BaLaV2O6 (space group P4_2/mmc)
functional: r²SCAN+U
largest atomic moment: 1.36 μB
magnetisation: 0.00 T
lead of parallel spins over the best other order: -12 meV per magnetic atom

Co4Mn4Al3SiP4N16 (space group P-4)
functional: r2SCAN
theoretical band gap: 0.00 eV